Calculated properties

We ran LDA on Zr2Ag3 in I4/mmm and found that its formation energy is -0.08 eV/atom.
We ran HSE06 on NaBiZr₂O₆ in R3 (remark: doubtful: two programs disagree under PBEsol) and found that its formation energy is -2.67 eV/atom.
When Rb2Cd2F4BrCl in I4mm is calculated with HSE06, the theoretical band gap is 4.63 eV.
We ran HSE06+BSE on BaPbBO₃Br in P3 (-1.2% (0001) biaxial strain) and found that its binding energy of the lowest direct exciton is 1.097 eV, its energy of the lowest bright exciton is 4.313 eV and its refractive index at 589 nm with excitons is 1.999.
We ran HSE06 on ordered Sc₂Te₂.₅Se₀.₅ in C2 and found that its density is 5.086 g/cm³, its mean distance to the nearest neighbour is 2.814 Å, its lattice constant a is 12.44 Å, its lattice constant b is 7.183 Å, its lattice constant c is 7.684 Å and its β of the conventional cell is 121.5 °.
When CsLiCuAgBr4 in C2 is calculated with PBE0, the theoretical band gap is 4.34 eV.
We ran LDA on MgCu₂SiTe₄ in I4̄2m and found that its hole mass (harmonic mean over directions) is 0.192 m_e.
We ran HSE06 on ZnInAlTe₄ in I4̄ and found that its mean electron effective mass is 0.17 m_e.
When MnAlSn in I4mm is calculated with r2SCAN, the volume is 15.2 Å³/atom.
When CdHg₂SeTe₂ in P3m1 is calculated with PET-OMat-S (machine-learned potential), the bulk modulus is 36 GPa.
We ran rMS-RPBEl on Sc2MoAl3 in R-3m and found that its formation energy is -0.41 eV/atom.
When CaTc₂O₈ in P3̄m1 is calculated with HSE06+D3 (remark: doubtful: it relaxed to a cell whose proportions differ from the given one's by over 8%), the lowest optical phonon at the zone centre (negative if imaginary) is 28.13 cm⁻¹.
We ran PBEsol on SrAg₂AlGe in Imm2 (remark: without LO-TO splitting) and found that its highest zone-center phonon frequency is 262 cm-1.
We ran r²SCAN+SOC on Pd2PtAl in P4/mmm and found that its density of states within about 0.2 eV of the Fermi level is 0.516 states/eV per atom and its mean Fermi velocity is 5.499 10⁵ m/s.
We ran r²SCANh on ordered Cd₀.₅Hg₀.₅S in Pmc2₁ (at the lattice parameters of MgHgS₂) and found that its theoretical smallest direct gap is 1.375 eV.
When TiNiPd2 in P4/mmm (at 3 GPa) is calculated with TM, the volume is 13.4 Å³/atom.
We ran MS2 on MgIrAgAl in F4̄3m and found that its formation energy is -0.36 eV/atom.
When AgCu₂PS₄ in Pmn2₁ is calculated with HSE06, the theoretical band gap is 2.48 eV.
We ran LDA on Cs₃Ag₂Br in P4/mmm and found that its volume is 36.4 Å³/atom.
When CuAuV₂O₆ in R3 is calculated with BLYP, the volume is 12.6 Å³/atom.
When ZrTi₂VN₄ in R3m is calculated with LDA (remark: doubtful: it includes the strain energy of another functional's geometry), the formation energy is -2.17 eV/atom.
When VSe₂ in P6₃mc (at the lattice parameters of VS₂) is calculated with r²SCAN+D3(BJ), the lowest optical phonon at the zone centre (negative if imaginary) is 43.71 cm⁻¹.
When La2CuSi3 in P-6m2 is calculated with r2SCAN, the resistivity from phonons at 300 K (in the basal plane) is 24.58 μΩ cm, the resistivity from phonons at 300 K (along c) is 261.2 μΩ cm and the electrons' mean free path at 300 K is 5.508 nm.
When RuAu₃ in Pm3̄m is calculated with r2SCAN, the mean Fermi velocity is 2.588 10⁵ m/s, the Drude plasma energy (mean over directions) is 4.352 eV and the resistivity times mean free path, ρλ (mean over directions) is 9.093 10⁻¹⁶ Ω m².